First-principles data

(Lu, Nb) co-doped monoclinic HfO2 (P21/c) with 3.12% Lu and 3.12% Nb on the cation sites, no applied stress, one SQS realization with cell contents Hf30LuNbO64 | DFT-PBEsol | εr^S (static, mean): 18.6 | lowest eigenvalue of the clamped static dielectric tensor: 15.2 | intermediate principal low-frequency dielectric constant at constant strain, ionic plus electronic: 19.3 | maximum principal value of the clamped static dielectric tensor (constant strain): 21.4